Simulation summary

formula & symmetry & system & theory & result \\
\hline
Sc5RhZn4 & P4/mmm & - & PBEsol & average volume per atom 17.5 Å³/atom \\
FeNi$_{3}$ & I4/mmm, no. 139 & - & SevenNet-l3i5 (machine-learned potential) & formation energy -0.08 eV atom⁻¹ \\
AgCu & R$\bar{3}$m, no. 166 & -0.75% uniaxial strain along [0001] & vdW-DF-cx & average volume per atom 14.3 Å³/atom \\
LaY$_{3}$Co$_{2}$In$_{2}$ & Cm, no. 8 & - & r2SCAN & average volume per atom 24.6 Å³/atom \\